The reaction O-H* + Zr(NMe2)4 → O-Zr(NMe2)3* + HNMe2 (with further changes of bonds; Zr(NMe2)4 = tetrakis(dimethylamido)zirconium) on amorphous SiO$_2$ with 4.1 OH per 100 Å² of surface (lateral cell area 1.45 nm², under 10 Pa of gas) was studied in transition-state theory on optB88-vdW//r2SCAN+rVV10 (remark: not checked against measurements; an upper limit; one patch of a glass that a learned potential made; other bonds change too; the slab has a lower form), where its activation energy from the local Arrhenius slope for gaseous product desorption at 250 °C equals 1.15 eV and its log10 k in s⁻¹ for the product desorption step at 250 °C equals 6.3.